Computed values

compound, symmetry, system, functional, remark, result
C2H6N10O2, "P-1, triclinic", -, optB86b-vdW, doubtful, hole mass (harmonic mean over directions) 5.927 m_e
HfSn2, "Cmcm, orthorhombic", +4.5% [001]/[010] shear strain, MS2, -, reflectance at 589 nm 58.46 %; refractive index at 589 nm 4.039; extinction coefficient at 589 nm 3.674; refractive index at 193 nm 0.959; extinction coefficient at 193 nm 2.828
Nb2Ru3Y, "P4/mmm, tetragonal", -, MACE-MPA-0 (machine-learned potential), -, volume 17.6 Å³ per atom
GePdS4, "P2/m, monoclinic", -, r2SCAN+D3(BJ), -, volume 19.5 Å³ per atom
IrTiV3Zr, "R3m, rhombohedral", -, r²SCAN, -, density of states within about 0.2 eV of the Fermi level 0.495 states/eV per atom
Rb2PtC6N6, P-31m, -, GGA-PBEsol, -, hole mass (harmonic mean over directions) 4.716 m_e; shear modulus (Hill average) 4.96 GPa; Young's modulus (Hill average) 13.40 GPa; elastic constant C11 19.82 GPa; elastic constant C12 12.01 GPa
BaI6SrTl2, "R3, rhombohedral", uniaxially strained by +3% along [0001], HSE06, -, calculated smallest direct gap 4.235 eV; median energy of the optical transitions 6.648 eV
WFe3Ni4, I4/mmm, at 4 GPa, r²SCAN, -, magnetic moment 1.13 μB per atom